MACE-MPA-0 (machine-learned potential) predicts that Sr4Pt2Cu6PbAs7 (Cm) (middle pair) (remark: doubtful: the cells may differ in a second way, such as a distortion that only some of them made, so their differences needn't come from the stated change) has an E(pair) − E(isolated defects) of -0.096 eV.
r2SCAN+SOC predicts that Ta9Re2Si16 (#1) (large pair separation) (remark: doubtful: it includes the strain energy of another functional's geometry) has an E(pair) − E(isolated defects) of -0.251 eV.
GGA-PBEsol predicts that Ba6Au3Cu9Zn2As10 (#3) (large pair separation) (remark: doubtful) has an E(pair) − E(isolated defects) of 0.321 eV.
MACE-MPA-0 (machine-learned potential) gives Mn21Au2C6 (R3m) (far pair) an E(pair) − E(isolated defects) of -0.943 eV.